Task: estimate the r2SCAN meta-GGA result for the 24 In atoms in low-density a-InGaZnO4 model with ρ = 4.75 g·cm⁻³ (defect-free, quenched sample 8) (remark: not checked against measurements; a learned potential made the glass).
Answer: rms deviation of per-atom initial-state In 1s shifts from their mean 0.26 eV, lowest In 1s binding energy relative to the mean over In atoms (initial state) -0.42 eV and initial-state E_B,max − ⟨E_B⟩ for the In 1s level of these atoms 0.45 eV